Calculated properties

formula & space group & method & result \\
\hline
LaBiHf2O7 & Cc & r2SCAN & bulk modulus B 119 GPa \\
orthorhombic Cd$_2$InSbS$_2$ & Imm2 & HSE06 & theoretical smallest direct gap 0.87 eV; theoretical SOC-corrected band gap 0.83 eV; crystal density 5.08 g/cc; signed distance to the hull of all other phases (positive above) 62 meV/atom \\